Calculated properties

crystal	case	theory	remark	E<sub>TS</sub>(covered) − E<sub>TS</sub>(clean), both relative to the gas phase [eV]
the reaction MoF* → Mo* + F* on Mo(110) precovered with 10.7 F per nm²	1.12 nm² cell	r2SCAN+rVV10//rev-vdW-DF2	the same calculation in rev-vdW-DF2 missed its lab check on clean surfaces' barriers; the layer has a lower arrangement that the search missed; the saddle has no imaginary mode on a rigid slab; the layer rearranges into a higher form than its reference, and a lower one may exist	0.44
surface reaction CH<sub>3</sub>CH(CH<sub>3</sub>)OH(ads) → CH<sub>3</sub>CH(CH<sub>3</sub>)O(ads) + H(ads) on Ru(0001) precovered with 1.9 ethylcyclopentadienyl groups per nm²	simulation cell of 1.59 nm² in the surface plane	r2SCAN+rVV10//rev-vdW-DF2	the same calculation in rev-vdW-DF2 missed its lab check on clean surfaces' barriers; the clean surface's cell may differ in width	-0.05